{"formula": "a-Hf₀.₃₃₃₃O₀.₆₆₆₇", "case": "titanium on the hafnium site, mean over sites", "xc": "r²SCAN", "remark": "the same calculation in HSE06 failed its lab check; a learned potential made the glass", "transition level above valence band (+1/0) [eV]": 0.07, "transition level above valence band (0/-1) [eV]": 3.34, "transition level above valence band (-1/-2) [eV]": 4.30}
{"formula": "a-Zr₀.₆Y₀.₄O₁.₈", "xc": "r2SCAN+rVV10", "remark": "a learned potential made the glass", "harmonic heat capacity (500 K) [J/(g K)]": 0.530, "harmonic heat capacity (600 K) [J/(g K)]": 0.546}
{"formula": "amorphous Fe82P18", "xc": "r²SCAN", "remark": "a learned potential made the glass; some cells are partly ordered", "harmonic heat capacity (100 K) [J/(g K)]": 0.249, "harmonic heat capacity (150 K) [J/(g K)]": 0.343, "harmonic heat capacity (200 K) [J/(g K)]": 0.393, "harmonic heat capacity (250 K) [J/(g K)]": 0.422, "harmonic heat capacity (300 K) [J/(g K)]": 0.439, "harmonic heat capacity (400 K) [J/(g K)]": 0.458}
{"formula": "a-Ag₁₂Ge₁₄Se₁₉Te₅₅", "xc": "r2SCAN with HSE06's shift", "remark": "a learned potential made the glass", "refractive index at 1550 nm": 4.348}
{"formula": "a-Si₀.₇₉Ca₀.₂₁OxNy (N/(N+O) = 0.36)", "xc": "r2SCAN+rVV10", "remark": "a learned potential made the glass", "harmonic heat capacity (500 K) [J/(g K)]": 0.932, "harmonic heat capacity (600 K) [J/(g K)]": 0.991}
{"formula": "a-Si₀.₇N₀.₁₉H₀.₁₁ (mass density 2.304 g cm⁻³)", "xc": "r2SCAN+rVV10", "remark": "a learned potential made the glass; this method failed its lab check; its conductivities tend to be low", "Allen-Feldman thermal conductivity (600 K) [W/(m K)]": 0.777}
{"formula": "a-Ga₀.₆₅Zn₀.₃₅O₁.₃₂₅", "xc": "r2SCAN+rVV10", "remark": "a learned potential made the glass", "harmonic heat capacity (500 K) [J/(g K)]": 0.579, "harmonic heat capacity (600 K) [J/(g K)]": 0.598}
{"formula": "amorphous Ge35Si13Sb11Se29.5Te11.5", "xc": "r2SCAN+D3", "remark": "a learned potential made the glass", "formation energy [eV/atom]": -0.044}
{"formula": "a-Si₀.₇₁Ca₀.₂₉OxNy (N/(N+O) = 0.66)", "xc": "r2SCAN+rVV10", "remark": "a learned potential made the glass", "mean Born charge (Ca) [e]": 2.42, "mean Born charge (N) [e]": -2.36, "mean Born charge (O) [e]": -2.02, "mean Born charge (Si) [e]": 3.07}
{"formula": "a-Zr₀.₁₈₁₈Al₀.₁₈₁₈O₀.₆₃₆₄", "case": "interstitial carbon, mean over sites", "xc": "HSE06", "remark": "this method failed its lab check; a learned potential made the glass; often metastable", "transition level above valence band (+1/-1) [eV]": 3.52, "transition level below conduction band (+1/-1) [eV]": 1.76}
{"formula": "amorphous Al74P26 oxide", "xc": "r²SCAN", "remark": "a learned potential made the glass", "static dielectric constant": 6.834}
{"formula": "amorphous La69Hf26Zr5 oxide", "xc": "r2SCAN+rVV10", "remark": "a learned potential made the glass", "harmonic heat capacity (500 K) [J/(g K)]": 0.354, "harmonic heat capacity (600 K) [J/(g K)]": 0.362}
{"formula": "amorphous Ge19Te69Se12", "xc": "r2SCAN with HSE06's shift", "remark": "a learned potential made the glass; this method failed a lab check: Tauc gap, between like materials", "calculated Tauc gap [eV]": 0.679}
{"formula": "a-(B₂O₃)₀.₇₁(BaO)₀.₂(Al₂O₃)₀.₀₉", "xc": "r2SCAN+rVV10", "remark": "a learned potential made the glass", "electronic dielectric constant": 2.36, "static dielectric constant": 5.48}
{"formula": "a-As₂₄Ge₄₂Se₃₄", "xc": "r2SCAN+rVV10", "remark": "a learned potential made the glass", "density [g/cm³]": 4.88}
{"formula": "Ni₃₆Ti₆₄ metallic glass", "xc": "r²SCAN", "remark": "a learned potential made the glass", "Kubo-Greenwood resistivity at 300 K [μΩ cm]": 205}